gaseous AsMe2(OtBu)⁻, doublet, anion of: (tert-butoxy)dimethylarsine by ωB97X-D3(BJ) (remark: the ion is at best metastable) => As-C distance (center to ligand) 1.963 Å, As-O distance 2.498 Å, C-As-C angle 96 degrees, smallest C-As-O angle 79 degrees, largest C-As-O angle 84 degrees